Computed values

Task: estimate the GGA-PBEsol result for LuInTa2O8 [Cm, #8].
Answer: volume per atom 14.4 Å³/atom

Task: estimate the MS0 result for Li5PO [P4/mmm].
Answer: volume per atom 10.7 Å³/atom